Calculated properties

aqueous [MoOCl(OH)3(H2O)]⁻, octahedral, doublet by B3LYP-D4/C-PCM with 12 explicit outer waters → mean bond length from Mo to Cl 2.490 Å, mean bond length from Mo to oxo 1.687 Å, mean bond length from Mo to hydroxide 1.985 Å, mean bond length from Mo to water 2.478 Å, number of hydrogen bonds donated to the outer waters 4, number of hydrogen bonds accepted from the outer waters 7